{"compound": "H-terminated Si(111) (one H per surface Si atom)", "system": "etch step (*Si)3SiBr + Br2(g) → (*Si)2SiBr2 + *SiBr (Br2 breaking the Si-Si back bond), in-plane cell area of 1.15 nm²", "method": "transition-state theory on rev-vdW-DF2//r²SCAN+rVV10", "remark": "r2SCAN+rVV10 missed its lab check on barriers; a lower path may exist", "log10 of the elementary-step rate per free surface site in s⁻¹ from the gas at p = 1 Torr and T = 25 °C": -15.3, "log10 of the elementary-step rate per free surface site in s⁻¹ from the gas at p = 1 Torr and T = 250 °C": -7.9, "log10 of the elementary-step rate per free surface site in s⁻¹ from the gas at p = 1 Torr and T = 600 °C": -3.9, "log10 of the rate constant in s⁻¹ for passage from the adsorbed state through the TS at 25 °C": -10.1, "log10 of the rate constant in s⁻¹ for passage from the adsorbed state through the TS at 250 °C": -0.5, "log10 of the rate constant in s⁻¹ for passage from the adsorbed state through the TS at 600 °C": 4.6}
{"compound": "α-cristobalite SiO₂ cut along the (101) plane and hydroxylated to 4.9 Q³ Si–OH groups per nm²", "system": "etch step (*CH2)SiF2(CH3) + HF(g) → *CH3 + SiF3(CH3)(g) (HF breaking the last Si-C back bond), in-plane cell area of 1.63 nm²", "method": "transition-state theory on r²SCAN+rVV10", "remark": "this method missed its lab check on barriers", "log10 of the elementary-step rate per free surface site in s⁻¹ from the gas at p = 1 Torr and T = 250 °C": -8.2, "log10 of the elementary-step rate per free surface site in s⁻¹ from the gas at p = 1 Torr and T = 600 °C": -3.8, "log10 of the rate constant in s⁻¹ for passage from the adsorbed state through the TS at 25 °C": -16.5, "log10 of the rate constant in s⁻¹ for passage from the adsorbed state through the TS at 250 °C": -4.1, "log10 of the rate constant in s⁻¹ for passage from the adsorbed state through the TS at 600 °C": 2.6}